Computed values

formula & system & theory & remark & harmonic wavenumber [cm-1] \\
\hline
amorphous SiO2 with 4.1 OH per nm² & band of the Hf-O stretch of OH bonded to Hf (mixed with the motion of the slab's own bonds; the lower in wavenumber of 2 such; one mode per cell) at the reacting site after the step O-H* + O-Hf(OH)3* → (O)2Hf(OH)2* + H2O (earlier: HfCl4 binds at O-H and loses Cl as HCl, then H2O replaces the grafted group's Cl with OH, releasing HCl (three times)), 1.5 nm² cell & PBEsol & such values missed their lab check in r2SCAN+rVV10; one small patch, and a learned potential made the glass; the product may have lower forms; less sure, as it couples to atoms that were held & 602 \\